When AgAlCl6K2 in Fm-3m is calculated with LDA, the electron band mass is 0.30 m_0.

We ran LDA on Al3As2Sb in P3m1 and found that its electron band mass is 0.08 m_0.

When MgPb4S3Se2 in Cm (shear strain of +3% between the [001] and [010] directions) is calculated with PBEsol, the electron band mass is 0.21 m_0.

We ran r²SCAN on β-cadmium indium selenide in I-4 and found that its electron band mass is 0.15 m_0. Measurements on CdIn2Se4 (phase not stated) find an electron mass of 0.15 m_e (approximate, nearly independent of composition across the CdIn2Se4-CdIn2Te4 alloys, thermoelectric power).

When beta-silicon nitride in P63/m (+2% biaxial strain parallel to (10-10), zero out-of-plane strain) is calculated with PBEsol, the electron band mass is 0.50 m_0. In the lab, Si3N4 (amorphous) shows an electron mass of 0.5 m_e (film, approximate value).

When AlGaIn3N8Y3 in Cm (uniaxial [001] strain of +2.4%) is calculated with r2SCAN+rVV10, the electron band mass is 0.20 m_0.

When Zr2BiAs3S12 in Pm is calculated with r²SCAN (remark: doubtful), the electron band mass is 1.02 m_0.

When Al2BaHfO6 in Imm2 is calculated with r²SCAN, the electron band mass is 1.53 m_0.

When ordered GaSe0.75S0.25 in P3m1 (uniaxial [1-100] strain of +1%) is calculated with PBE+D3(BJ), the electron band mass is 0.13 m_0.

We ran PBE on Ba2OTe in P3m1 and found that its electron band mass is 0.35 m_0.

We ran PBEsol on ordered LiTa0.5Nb0.5O3 in C2 and found that its electron band mass is 1.67 m_0.

When Ga6SSe5 in Cm is calculated with rev-vdW-DF2, the electron band mass is 0.11 m_0.

When a sheet of MoSSe (-0.8% uniaxial strain in its plane, at right angles to a shortest lattice vector) is calculated with LDA (remark: doubtful), the electron band mass is 0.68 m_0.

When Pb2SnTiO6 in P4/mmm is calculated with PBEsol, the electron band mass is 0.29 m_0.

We ran LDA on Ru2Ge3 in P-4c2 and found that its electron band mass is 2.05 m_0.

When NaO6YZr2 in Amm2 is calculated with r2SCAN+D3(BJ), the electron band mass is 0.51 m_0.

We ran vdW-DF-C09 on ordered W0.5Mo0.5S2 in R3m (uniaxial [11-20] strain of +1%) (remark: doubtful) and found that its electron band mass is 0.68 m_0.

When a two-dimensional crystal of Bi2Sb4Se6Te3 (isotropic in-plane strain of -1.2%) is calculated with GLLB-SC, the electron band mass is 0.13 m_0.

When Mg6S7Zn in R-3m is calculated with PBEsol, the electron band mass is 0.40 m_0.

We ran PBEsol on GaInO3 in Cm (under biaxial strain of +1.2% in the (001) plane) and found that its electron band mass is 0.18 m_0.

When O5TaV in P21/m (uniaxial [100] strain of +0.5%) is calculated with PBEsol, the electron band mass is 2.52 m_0.

We ran TPSS on a two-dimensional crystal of indium monosulfide (uniaxially strained in-plane by +0.75%, normal to a shortest lattice vector) and found that its electron band mass is 0.25 m_0.

When Ga3ScAl2N6 in P31m (+1% biaxial strain in the (0001) plane) is calculated with PBEsol, the electron band mass is 0.23 m_0.

We ran PBE on Au3S2TaTe2 in Cmm2 (under biaxial strain of -2.4% in the (010) plane) and found that its electron band mass is 0.24 m_0.

We ran PBE on Ga3InN6Sc2 in P31m and found that its electron band mass is 0.23 m_0.

When a sheet of In2ClBr (+2% biaxial strain in its plane) is calculated with WC, the electron band mass is 0.34 m_0.

We ran PBEsol on AsBrCa2 in P-6m2 and found that its electron band mass is 0.25 m_0.

We ran PBE on a two-dimensional crystal of S4Se2TiZr2 (remark: doubtful) and found that its electron band mass is 0.49 m_0.

When T1-phase sodium niobate in Cmcm (under biaxial strain of -4.5% in the (001) plane) is calculated with PBEsol, the electron band mass is 0.43 m_0.

When erniggliite (As2S6SnTl2) (under biaxial strain of +1.2% in the (0001) plane) is calculated with r²SCAN, the electron band mass is 0.40 m_0.

We ran PBE on Br3Cl3Cs3KRb2 in Cmm2 (+3.6% biaxial strain parallel to (010), zero out-of-plane strain) and found that its electron band mass is 0.36 m_0.

When LiNbO3 in C2/m (+0.5% uniaxial strain along [010]) is calculated with PBEsol (remark: doubtful), the electron band mass is 4.49 m_0.